Computed values

compound  case  theory  remark  result
Si(100)(2×1)-Cl, one Cl atop each dimer atom  etch step (*Si)2(*SiCl)GeCl + HCl(g) → (*Si)2GeCl2 + *SiHCl (HCl breaking the Ge-Si dimer bond; Ge in place of the reacting Si atom), lateral cell area of 1.18 nm²  ωB97M-V//r²SCAN+rVV10  r2SCAN+rVV10 missed its lab check on barriers; a lower path may exist  E_a from the adsorbed state 2.27 eV; energy of the transition state relative to the isolated reactants 2.09 eV; reverse reaction barrier 1.87 eV
(101) face of α-cristobalite (SiO2) bearing 4.9 single silanols (≡Si–OH) per square nanometre  reaction O-H* + NbCl5 → O-NbCl4* + HCl (first ligand exchange), periodic cell with a 1.63 nm² cross section  RPBE//r²SCAN+rVV10  r2SCAN+rVV10 missed its lab check on barriers  activation energy E_a measured from the adsorbed state 0.68 eV; ΔE‡ relative to separated reactants 0.92 eV; reverse barrier (from an intermediate) 0.59 eV; overall energy barrier including desorption (largest rise from any state to a subsequent one) 0.92 eV